DFT results

formula & system & method & remark & result \\
\hline
a-In20.1Ge10.6Ga7.2O62.1 & - & r²SCAN+rVV10 & a learned potential made the glass; this method failed its lab check; its conductivities tend to be low & kAF (T = 100 K) 0.417 W m-1 K-1; kAF (T = 150 K) 0.541 W m-1 K-1; kAF (T = 200 K) 0.622 W m-1 K-1; kAF (T = 250 K) 0.679 W m-1 K-1; kAF (T = 400 K) 0.766 W m-1 K-1; kAF (T = 500 K) 0.793 W m-1 K-1 \\
a-Hf2Si2N2O5 & interstitial N (N_i) & hybrid DFT (HSE06) & this method failed its lab check in oxides; a learned potential made the glass; often metastable & standard deviation of the thermodynamic transition level ε(-1/-2) with respect to the VBM, over sites 0.85 eV \\
a-In23.4Zn9.2W5.8O61.6 & - & r²SCAN+rVV10 & a learned potential made the glass & mean Born charge of In 3.35 e; mean Born charge of O -2.16 e; mean Born charge of W 5.92 e; mean Born charge of Zn 2.22 e \\
a-Ti17.9Bi14.1Nb3.2O64.9 & - & r²SCAN+rVV10 & a learned potential made the glass & mass density ρm 6.36 g/cm³ \\